DFT results

| Formula | Space group | System | Theory | ΔH_f [eV per atom] | measured |
|---|---|---|---|---|---|
| monoclinic Mo₂LiO₄ | P2/m | - | r2SCAN+U | -1.94 | - |
| rhombohedral TaSc₄N₅ | R3̄m | - | r2SCAN | -2.01 | - |
| hexagonal Zr₇Y₃Si₈ | P6̄2m | - | r2SCAN | -0.76 | - |
| Sn | P6/mmm | - | r2SCAN+rVV10 | 0.08 | Sn (grey, Fd-3m): formation enthalpy -2.09 kJ/mol (298 K, relative to white Sn) |
| tetragonal Be₆Ni₂CoFe | P4/mmm | - | r2SCAN | -0.26 | - |
| hexagonal MnNi₂Se₃ | P6₃/mcm | - | r2SCAN+rVV10 | -0.52 | - |
| orthorhombic Os₂TaB | Pnma | - | PBE | -0.32 | - |
| cubic Ag₂Cu₂Mg₃Ho | Pn3̄m | no spin | r2SCAN | -0.07 | - |
| tetragonal Sn₂MnO₆ | P4̄2₁m | - | r2SCAN+U | -1.88 | - |
| RbSc(SeO3)2 | P63mc | - | PBE | -1.75 | - |
| rhombohedral BaNi₂P₂O₈ | R3̄ | - | r2SCAN | -2.35 | - |
| PdTcCl6 | P-1 | - | r2SCAN+rVV10 | -0.86 | - |
| VMnBC | Cmcm | - | r2SCAN | -0.52 | - |
| Pa4VS5 | R-3m | - | r2SCAN | -1.60 | - |
| tetragonal Yb₄GdO₅ | I4/mmm | - | r2SCAN | -3.13 | - |
| orthorhombic Ni₂Mg₃Tb₂ | Cmmm | - | PBE | -0.28 | - |
| YOBr | Pmmn | - | rev-vdW-DF2 | -3.01 | - |
| CuMn2F6 | C2 | - | r2SCAN | -2.53 | - |
| tetragonal MnKCs₂F₆ | I4/mmm | - | r2SCAN+U | -3.02 | - |
| vacancy-ordered double perovskite K2PdCl6 | Fm-3m | - | HSEsol | -1.29 | formation enthalpy -1187 kJ/mol (single crystal, 298 K) |
| tetragonal LuTaO₄ (lutetium tantalate) | I4₁/amd | - | r2SCAN | -3.36 | - |
| ScVO3 | Pnma | - | r2SCAN+U | -3.20 | - |
| tetragonal TiAgLaO₄ | P4/nmm | - | HSE06 | -2.68 | - |
| trigonal CrMn₃AgSe₅ | P3m1 | - | r2SCAN | -0.75 | - |